DFT results

Y on Al's site next to a vacancy of Al in wurtzite AlN (space group P63mc) (charge -2, spin 1/2, about Cs symmetry, nucleus: Al with 5 N at 1.86 to 2.23 Å, 1.86 Å from the atom with the most spin) was studied in DFT-HSE06, where its ²⁷Al quadrupolar coupling constant equals 8.88 MHz, its η_Q equals 0.07, its N↑ − N↓ in the atom's Voronoi cell equals -0.009 electrons, its s-orbital spin population in the atom's PAW sphere equals -0.004 electrons and its l = 1 component of the spin population in the atom's PAW sphere equals -0.007 electrons.
Within PBEsol on HSE06 geometries, C on Al's site next to Si on Al's site in alpha-Al2O3 (space group R-3c) (charge +1, spin 1/2, about C3 symmetry, nucleus: Al with 6 O at 1.80 to 2.14 Å, 3.12 Å from the atom with the most spin, mean of 3 alike) is found to have a ²⁷Al quadrupolar coupling constant of 6.32 MHz and a N↑ − N↓ in the atom's Voronoi cell of 0.009 electrons.